compound  symmetry  functional  volume [Å³ per atom]
KPbAcCl6  P42nm  r²SCAN+rVV10  35.1
monoclinic Li3Er2YSe6  No. 12  DFT-r2SCAN  22.8